First-principles data

r2SCAN run on NbTi3O8 [Pmm2], chlorine-on-oxygen substitution (site 2 of 6), 1 in 16 finished: density of states within about 0.4 eV of the Fermi level = 0.394 states/eV per atom